compound  system  theory  remark  mean optical permittivity
tetragonal (P42/nmc) phase of HfO2 doped with Sc on 12.5% of cation sites, with 3.12% of the O sites vacant for charge compensation  clamped to the polar phase's (001) plane at 0% biaxial strain, in its own lowest orientation, one quasi-random Hf28Sc4O62 cell  PBEsol  not checked against measurements; the tetragonal cell is distorted, and is tetragonal only on average  5.05
HfO2:Y,P (6.25 and 6.25 cat%, respectively) in the monoclinic P21/c phase  stress-free, one quasi-random Hf28Y2P2O64 cell  LDA  not checked against measurements  4.78
HfO2:Sr,W (3.12 and 3.12 cat%, respectively) in the monoclinic P21/c phase  stress-free, one quasi-random Hf30SrWO64 cell  LDA  not checked against measurements  5.07
HfO2:La,V (3.12 and 3.12 cat%, respectively) in the monoclinic P21/c phase  stress-free, one quasi-random Hf30LaVO64 cell  LDA  not checked against measurements  5.19
polar orthorhombic (Pca21) HfO2 with Ba on 6.25% of the cation sites and Ta on 12.5% of the cation sites  stress-free, one quasi-random Hf26Ta4Ba2O64 cell  HSE06  not checked against measurements  4.51
polar orthorhombic (Pca21) HfO2 with Mg on 3.12% of the cation sites and Ta on 6.25% of the cation sites  stress-free, one quasi-random Hf29Ta2MgO64 cell  LDA  not checked against measurements  5.19
ZrO2, tetragonal, S.G. P42/nmc, 6.25% of cation sites occupied by Sn  clamped to the polar phase's (111) plane at +2% biaxial strain, in its own lowest orientation, one quasi-random Zr30Sn2O64 cell  PBEsol  not checked against measurements; the tetragonal cell is distorted, and is tetragonal only on average  5.46
polar Pca2₁ ZrO2 with cation-site fractions of 6.25% Ca and 12.5% Ta  stress-free, one quasi-random Zr26Ta4Ca2O64 cell  r2SCAN  not checked against measurements  5.03
P21/c HfO2 with 18.8% of the cations replaced by Eu, charge-balanced by O vacancies at 4.69% site concentration  stress-free, one quasi-random Hf26Eu6O61 cell  HSE06  not checked against measurements  4.14
6.25 cat.% Al + 6.25 cat.% Gd co-doped tetragonal HfO2 (P42/nmc) with compensating O vacancies on 3.12% of O sites  stress-free, one quasi-random Hf28Al2Gd2O62 cell  r2SCAN+rVV10  not checked against measurements; the tetragonal cell is distorted, and is tetragonal only on average  4.57
t-phase HfO2 (space group P42/nmc) with 9.38 cation% Al and 9.38 cation% V  stress-free, one quasi-random Hf26Al3V3O64 cell  LDA  not checked against measurements; the tetragonal cell is distorted, and is tetragonal only on average  5.32
monoclinic (P21/c) Hf0.5Zr0.5O2 with Sr on 6.25% of the cation sites and Ta on 12.5% of the cation sites  stress-free, one quasi-random Hf13Zr13Ta4Sr2O64 cell  HSE06  not checked against measurements  4.41